Simulation summary

We ran LAK on HfTaPt4 (Cmmm, no. 65) (remark: doubtful: it includes the strain energy of another functional's geometry) and found that its formation energy referenced to the I4/mmm phases of HfPt2 and TaPt2 is -18.45 meV atom⁻¹.